crystal  case  method  remark  result
non-crystalline Ga<sub>2</sub>O<sub>3</sub>  O atom (neighbours Ga at 1.97 Å (which has 4 O), Ga at 2.00 Å (5 O), Ga at 2.03 Å (5 O), Ga at 2.24 Å (5 O)), defect-free, quenched sample 2, 1 eV broadening, energy scale calibrated to ZnO's measured peak  r2SCAN with a full core hole  such values missed their lab check; a learned potential made the glass  oxygen K-edge XAS onset (0.25 Mb cross-section threshold) 532.68 eV; O K-edge XAS intensity-weighted average energy (IWAE, 528–548 eV) 538.71 eV; 1st peak energy in O K-XANES (of 4 peaks) 534.0 eV; position of the 2nd of 4 oxygen K-edge absorption peaks 536.2 eV; energy of the 3rd of 4 absorption maxima at the oxygen K edge 538.4 eV; O K-edge XAS peak position (4th of 4 peaks) 540.9 eV
amorphous ternary oxide containing indium and gallium in a mole ratio of 1 to 2  O atom (bonded to 1 In and 2 Ga; 3.77 Å from the defect) at interstitial H (charge +1; as a hydroxyl; nearest metals Ga at 2.4 Å, Ga at 2.5 Å, In at 2.6 Å, In at 2.9 Å and In at 3.1 Å)  HSE06 on r2SCAN geometries  such values missed their lab check; a learned potential made the glass  C_Q(¹⁷O) 6.73 MHz
amorphous HfO2 with 6.7 OH per nm²  reaction HfCl4 → HfCl3* + Cl* at a full inhibitor layer of trimethoxy(phenyl)silane (bound by SiPh(OMe)3 + H* → SiC8H11O2* + CH4O; 2.5 per nm²), 1.19 nm² cell  HSE06-D3(BJ)//r2SCAN+rVV10  not checked against measurements; an unconfirmed saddle; one patch of a glass that a learned potential made  transition-state energy referenced to the reactants at infinite separation 0.94 eV; activation barrier relative to the adsorbed state 1.99 eV; ΔE<sub>TS</sub> = E<sub>TS</sub>(with inhibitor) − E<sub>TS</sub>(without inhibitor), best site on each surface 3.31 eV
In<sub>0.25</sub>Ga<sub>0.75</sub>N(000-1) with adsorbed H  reaction Mg(C5H5)2(g) + H* → MgC5H5* + C5H6(g) (exchange with a surface group; the molecule's C atom bonds to the surface group's H atom, and the rest of the molecule stays on the surface) at a surface N atom, H on three top atoms in four, 1.11 nm² cell  r2SCAN+rVV10  not checked against measurements; a higher saddle may lie on the way; a lower path may exist; one random arrangement of the alloy  E<sub>a</sub> from the adsorbed state 2.44 eV; apparent barrier referenced to separated reactants 1.27 eV; reverse reaction barrier relative to the adsorbed product state 1.63 eV; overall kinetic barrier for reaction and desorption (largest cumulative climb between any state and a later one) 2.44 eV